* IrOI2 [Immm]: HSE06+D3(BJ) volume 23.1 Å³/atom
* Ba2WAlO6 [Fm-3m]: SG4 volume 12.3 Å³/atom
* Ra2LaFeO6 [Fm-3m]: GGA-PBEsol (remark: not the ground state) volume 14.8 Å³/atom
* ZrTiCu [P4/nmm]: r²SCAN+SOC volume 17.1 Å³/atom